DFT results

| formula | theory | remark | lg(k_fwd/s⁻¹) at 200 °C | lg(k_fwd/s⁻¹) at 300 °C | lg(k_fwd/s⁻¹) at 400 °C | lg(k_rev/s⁻¹) at 300 °C, site-normalised, unit coverages |
|---|---|---|---|---|---|---|
| the reaction CNCO* → CN* + CO* on Ru(10-15) | harmonic transition-state theory on r²SCAN+rVV10//rev-vdW-DF2 | the same calculation in rev-vdW-DF2 missed its lab check on barriers; no saddle was found on the path | 13.0 | 13.0 | 13.1 | -2.1 |
| the reaction MoCp(CO)* → Mo(CO)* + (Cp)* on Mo(321) | harmonic transition-state theory on optB88-vdW//rev-vdW-DF2 | the same calculation in rev-vdW-DF2 missed its lab check on barriers; the barrier may be far too high, as the path may not begin at the reactant's lowest pose; DFT didn't follow the whole path | 3.7 | 5.3 | 6.5 | 6.3 |